DFT results

Zn₄TeCl₆ (space group F4̄3m, No. 216) by r2SCAN+rVV10 -> theoretical electronic band gap 3.9 eV